{"compound": "ordered Sb2Se1.5Te1.5", "space_group": "P-1", "method": "PBE+D3(BJ)", "atomic volume [A^3/atom]": 29.3}
{"compound": "NbN", "space_group": "I41md", "system": "Ge_N defect, dopant: Ge, 25%", "method": "AM05", "theoretical energy gap between occupied and unoccupied states [eV]": 0.000}
{"compound": "Mo", "system": "Hf_Mo defect, 1-in-32 replacement", "method": "DFT (LDA)", "DOS within ~0.4 eV of E_F [states/eV per atom]": 0.580}
{"compound": "CsO2", "space_group": "I4/mmm", "system": "neutral V_Cs defect, -2% biaxial strain in the (001) plane, 24-atom supercell", "method": "DFT (r2SCAN)", "DOS within ~0.4 eV of E_F [states/eV per atom]": 1.567}
{"compound": "MgCdSSe", "space_group": "R3m", "system": "(11-20) surface, 8.3 Å film", "method": "hybrid DFT (HSE06)", "theoretical minimum direct energy gap [eV]": 3.238}
{"compound": "CuAg3", "space_group": "Pm-3m", "method": "DFT (PBEsol)", "DOS within ~0.4 eV of E_F [states/eV per atom]": 0.294, "modulus of rigidity (Hill average) [GPa]": 43.34, "E_VRH [GPa]": 116.9, "ΔH_mix from the Fm-3m end members Ag and Cu [meV/atom]": 75.60, "ν_VRH": 0.349, "longitudinal acoustic velocity (polycrystalline average) [km/s]": 4.231}
{"compound": "Hf4Sn2SiGeO16", "space_group": "Pmmm", "method": "SCAN", "m_e* [m_e]": 0.36}
{"compound": "WMoS2Se2", "system": "Bi_Se defect (next to 1 Mo and 2 W) in a sheet, 1-in-12 replacement", "method": "hybrid DFT (HSE06)", "remark": "doubtful", "EA [eV]": 5.48}
{"compound": "CuMnO2", "space_group": "C2/m", "system": "Mg substituting for Mn, 1 in 9", "method": "DFT (PBEsol)", "remark": "not the ground state", "unit-cell edge length a [Å]": 5.415, "lattice constant b [Å]": 2.904, "c lattice constant [Å]": 5.839, "mean dopant–neighbour distance over the 4 closest atoms [Å]": 2.037, "change in average atomic volume [%]": -1.659}
{"compound": "HfSSe", "space_group": "P3m1", "system": "two-dimensional structure, number of layers: 1", "method": "DFT (LDA)", "remark": "doubtful", "EA [eV]": 5.24}
{"compound": "BiSeI", "space_group": "Pnma", "system": "neutral V_Bi defect, 24-atom cell, μ_i = μ_i(pure element)", "method": "PBE+D3(BJ)", "defect formation energy [eV]": 2.77}
{"compound": "ordered Sc0.8Al0.2N", "space_group": "C2/m", "system": "(100) slab, film thickness 9.0 Å", "method": "PET-OMAD-S (machine-learned potential)", "E_surf [J m-2]": 3.42}